At the DFT-PBEsol level, a single W adatom on α-cristobalite SiO2(101) with 4.9 F per nm² (unreacted with the surface) (remark: the same calculation in r2SCAN+rVV10 missed its lab check; rests on an intact structure that is metastable against reacting with the surface) shows an energy gain on adsorption of an isolated atom, E(slab) + E(free atom) − E(adatom/slab) of 0.08 eV.
According to rev-vdW-DF2, the bond scission of adsorbed NBN that gives BN* and N* on iridium (111) has a r(B···N) of the scissile bond in the transition structure of 1.94 Å, a modulus of the imaginary harmonic frequency of the transition structure on a rigid slab of 453 cm⁻¹, a q_ads(TS), net Bader charge of -0.91 e and a zero-point energy contribution to the forward activation barrier of -0.04 eV.